Calculated properties

We ran TM on ordered V₂Si₀.₂₅Ge₀.₇₅ [P422] (in the Mo₈SiGe₃ lattice) (remark: doubtful: the cell isn't fully relaxed) and found that its calculated band-gap energy is 0.00 eV. We ran MACE-MPA-0 (machine-learned potential) on CuCo₂VTa₂ [C2/m] and found that its bulk modulus B is 192 GPa. We ran PBEsol+D3 on AsSeCl [P3m1] and found that its lowest ω_opt(Γ) (< 0 if imaginary) is 123.5 1/cm. When NbScO₄ [F4̄3m] is calculated with SevenNet-0+D3(BJ) (machine-learned potential) (remark: without LO-TO splitting), the maximum zone-center phonon frequency (no LO-TO splitting) is 967 1/cm. We ran HLE16 on Mg₆Se₅S [P6̄2m] and found that its electron effective mass is 0.20 m_0. We ran r2SCAN on AlHf₂N₃ [Immm] (in the Hf₂ZrN₃ lattice) and found that its average nearest-neighbor distance is 2.205 angstrom and its average of the 6 shortest interatomic distances from the Al site is 2.190 angstrom. We ran vdW-DF3-opt1 on AgCsTe [P6₃/mmc] (remark: doubtful: it includes the strain energy of another functional's geometry) and found that its ΔE_f is -0.68 eV per atom. When Ga₃Mg₆Si₂Ge [C2] (-2.4% biaxial strain parallel to (001)) is calculated with BEEF-vdW, the cell volume per atom is 19.3 Å^3/atom. When ordered In₀.₇₅Al₀.₂₅Sb₀.₅As₀.₅ [R3m] (-1.2% biaxial strain parallel to (0001)) is calculated with r2SCAN, the lattice parameter a is 4.348 angstrom, the unit-cell parameter c is 43.59 angstrom, the density is 5.338 g/cm^3, the average nearest-neighbor distance is 2.633 angstrom, the shortest Sb–neighbor distance in the first coordination shell is 2.750 angstrom and the distance from antimony to the furthest atom in its first coordination sphere is 2.821 angstrom. We ran HSE03 on CaLa [R3̄m] and found that its calculated band-gap energy is 0.00 eV. When Ga₄NAs₂Sb [I4̄] is calculated with vdW-DF-cx, the calculated band-gap energy is 0.00 eV. We ran Stillinger-Weber (force field) on ordered Hg₀.₂₅Zn₀.₇₅Se [R3m] and found that its cell volume per atom is 24.0 Å^3/atom. We ran DD-r2SCANH on ZnLiP [F4̄3m] and found that its calculated direct band gap is 2.737 eV. When Al₂PtRu [P4/mmm] is calculated with HSE06, the cell volume per atom is 13.5 Å^3/atom. When SnZrBa₂N₄ [I4̄] is calculated with PBEsol, the elastic Debye temperature θ_D is 267.2 K. We ran r2SCAN on Ta5NbAs2P4 [P1] and found that its cell volume per atom is 16.3 Å^3/atom. When Al₂RhRu₂Ti [Cmmm] (under uniaxial strain of +2.4% in the [010] direction, other dimensions fixed) is calculated with r2SCAN (remark: without LO-TO splitting), the maximum zone-center phonon frequency (no LO-TO splitting) is 328 1/cm. When NbTi₃CN₃ [R3m] is calculated with PET-MAD-S 1.6 (machine-learned potential), the cell volume per atom is 10.0 Å^3/atom. We ran HSE06 on ScInZr2C4 [Cmmm] (on the lattice of ScInZr2N4) and found that its average DOS within approximately ±0.2 eV of the Fermi level is 0.419 states/eV per atom. We ran r2SCAN on AlCuNb [P6₃/mmc] and found that its average DOS within approximately ±0.2 eV of the Fermi level is 0.365 states/eV per atom, its intraband plasma frequency ω_p (isotropic average) is 3.126 eV, its free-carrier plasma energy in the ab plane is 1.922 eV, its Drude plasma frequency for light polarized along c is 4.683 eV, its mean ρ_0 × λ over crystal directions is 21.04 10⁻¹⁶ Ω m² and its resistivity–mean free path product in the basal plane is 53.10 10⁻¹⁶ Ω m². When ordered Si₀.₂₅Ge₀.₇₅O₂ [P4̄] is calculated with PBEsol, the maximum zone-centre vibrational frequency of the computational cell is 1008 1/cm and the energy of mixing ΔE_mix (reference states: SiO₂ and GeO₂, both in space group I4̄2d) is 8.870 meV atom⁻¹. We ran r2SCAN on RuMg₃ [P6₃/mmc] and found that its average DOS within approximately ±0.2 eV of the Fermi level is 0.562 states/eV per atom. When Sb2SnSe5 [P1] (-0.8% biaxial strain in the (001) plane) is calculated with r2SCAN+D3(BJ), the distance from tin to the furthest atom in its first coordination sphere is 2.564 angstrom and the out-of-plane strain normal to (001) is 0.583 %. When ordered InAs₀.₆Sb₀.₄ [R3m] is calculated with PET-MAD-S 1.6+D3(BJ) (machine-learned potential), the arithmetic mean of the Voigt and Reuss shear moduli is 22.15 GPa, the Hill-averaged Young's modulus is 58.12 GPa, the elastic stiffness constant C11 is 84.62 GPa, the elastic stiffness constant C12 is 36.14 GPa, the elastic stiffness constant C13 is 31.74 GPa and the elastic stiffness constant C33 is 94.51 GPa.